DFT results

S vacancy near the interface of amorphous Al2O3 on monolayer MoS2, 1.5 Å into monolayer MoS2 from interface 2, site bonded to 3 Mo / r2SCAN+rVV10 (remark: one site in one model; one charge is only metastable; a nearby site is lower; a lower state of another sort isn't counted; a broken-symmetry spin state; the same calculation in HSE06 missed its lab check) / thermodynamic charge transition level ε(-1/-2) relative to the valence band maximum of monolayer MoS2 1.90 eV
Cl on S's site near the interface of amorphous HfO2 on monolayer MoS2, located in the single layer of MoS2, 1.3 Å off interface #1 / TASK (remark: one site in one model; one charge is only metastable; includes a wider rearrangement of the stack; the same calculation in HSE06 missed its lab check) / thermodynamic charge transition level ε(0/-1) relative to the valence band maximum of monolayer MoS2 1.90 eV
S vacancy near the interface of amorphous SiO2 on monolayer MoS2, 1.5 Å into monolayer MoS2 from interface 2, site bonded to 3 Mo / TASK (remark: one site in one model; a nearby site is lower; the defect moves or rebonds away from this site; not converged with the cell's size; a broken-symmetry spin state; the same calculation in HSE06 missed its lab check) / thermodynamic charge transition level ε(0/-1) relative to the valence band maximum of monolayer MoS2 1.66 eV
interstitial H near the interface of h-BN on monolayer MoS2, 3.6 Å into the h-BN from interface 2, bonded to 1 N at charge +1, bonded to 2 B at charge -1 / TASK (remark: one site in one model; a metastable level in HSE06; not converged with the cell's size; the same calculation in HSE06 missed its lab check) / thermodynamic charge transition level ε(0/-1) relative to the valence band maximum of monolayer MoS2 1.51 eV